Computed values

1. P42/nmc-phase HfO2 whose cation sites are 6.25% Gd and whose O sites are 1.56% vacant, the vacancies compensating the dopant, in-plane lattice fixed to the polar phase's (001) plane at -2% biaxial strain, most stable orientation of this phase, one Hf30Gd2O63 special quasirandom structure: r²SCAN+rVV10 effective coordination number of Gd 7.9